Calculated properties

Compound	System	Method	Remark	Ground-state partial charge on Mo from Bader analysis [e]
hydroxylated monoclinic HfO2(-111) slab carrying 2.3 terminal OH groups, 2.3 bridging OH groups and 2.3 H2O molecules per square nanometer of surface	Mo atom (bonded to 2 O and 2 Cl, and to 2 O of the surface) of intact adsorbed MoO2Cl2, adsorbed at an areal density of 0.76/nm²	r²SCAN on r²SCAN+rVV10 geometries	a bond of the surface opens	2.63